Compound, Symmetry, Case, Theory, Remark, Result
MnCoMg₁₄O₁₆, "P4/mmm, no. 123", -, r2SCAN+U, -, "electrons per atom (filled shells, Co 3d) 7.2; band centre from the valence band top (filled shells, Co 3d) -3.60 eV; electrons per atom (filled shells, Mn 3d) 5.2; band centre from the valence band top (filled shells, Mn 3d) -2.57 eV; electrons per atom (filled shells, O 2p) 5.5; band centre from the valence band top (filled shells, O 2p) -3.99 eV"
CuRh₂Ta, "P4/mmm, no. 123", -, r²SCAN, -, reflectance (450 nm) 63 %; reflectance (550 nm) 59 %; reflectance (633 nm) 58 %; reflectance (650 nm) 59 %
GdTa3O9, P-1, 155Gd Mössbauer spectrum, r²SCAN, -, mean isomer shift against a source in SmPd3 0.62 mm/s
Ga₂Ni₃Y, "P6/mmm, no. 191", -, r²SCAN, -, unscreened plasma energy of free electrons 4.02 eV; least unscreened plasma energy over polarisations 2.14 eV; lowest plasmon 14.91 eV; plasmonic quality −ε1/ε2 at 633 nm 0.44; sunlight absorbed by an opaque piece 39 %; daylight through a 10 nm film 32 %
VRhCa₂O₆, "P2₁/c, no. 14", -, r²SCAN, -, shear modulus 89.1 GPa; Young's modulus 232 GPa; Poisson ratio 0.30; density 5.03 g/cm³; hydrostatic bulk modulus 196 GPa; universal anisotropy index 0.35
NiIrCu2, C2/m, -, r²SCAN, -, theoretical band gap with spin-orbit coupling 0.00 eV
Rb4P21I, Cmcm, -, r2SCAN+rVV10, -, shear modulus 12.7 GPa; Young's modulus 31.4 GPa; Poisson ratio 0.24; density 2.61 g/cm³; hydrostatic bulk modulus 16.2 GPa; universal anisotropy index 3.3
Ag3OsBr2F6, C2/m, -, r²SCAN, -, mean spins with what they induce (Os) 3 μB
Ga₄MnMgSe₈, "C2, no. 5", -, r2SCAN+rVV10, -, mean electron mass 0.30 m_e
Ag2ZnZr2F14, C2/m, -, r²SCAN, "Its Ag is formally divalent, but has no moment here. Opposed spins weren't tried, and may lie lower and have a far wider gap, so this state and its values may be false", mean Bader charge (Ag) 1.31 e; mean Bader charge (Zn) 1.57 e; mean Bader charge (Zr) 2.91 e; mean Bader charge (F) -0.71 e
Zr₃MgP₄, "P2/c, no. 13", -, r²SCAN, -, permittivity at 633 nm (ε1) 6.1; permittivity at 633 nm (ε2) 12
Mn₃Sr₈N₈, "C2/m, no. 12", -, r²SCAN, -, mean Bader charge (Sr) 1.43 e; mean Bader charge (Mn) 0.66 e; mean Bader charge (N) -1.68 e
MgP4O11, Cmce, -, r²SCAN, -, electron mass (along a) 0.53 m_e; electron mass (along c) 0.57 m_e; electron mass (along b) 0.62 m_e
MnNa₂H₉, "P6̄2m, no. 189", -, r²SCAN, -, electron density of states mass 4.6 m_e; effective density of conduction states at 300 K 2.5e+20 per cm³; distance to the next conduction band 0.00 eV; hole mass 5.6 m_e; hole density of states mass 5.5 m_e; effective density of valence states at 300 K 3.3e+20 per cm³
Pt₄Mg₇Y₃, "C2/m, no. 12", -, r²SCAN, -, mean Bader basin volume (Y) 17.3 Å³; mean Bader basin volume (Mg) 8.6 Å³; mean Bader basin volume (Pt) 44.9 Å³
IrTi₂Se₆, "C2/m, no. 12", -, r2SCAN+rVV10, -, theoretical band gap with spin-orbit coupling 0.00 eV